Computed values

crystal  symmetry  system  method  frequency ω at which the normalized cumulative κL of 100 nm grains reaches 50% [cm-1]  frequency ω at which the normalized cumulative κL of 100 nm grains reaches 90% [cm-1]
Ca₂MnTaO₆  P2₁/m, #11  T/K = 600  r2SCAN+U  83  397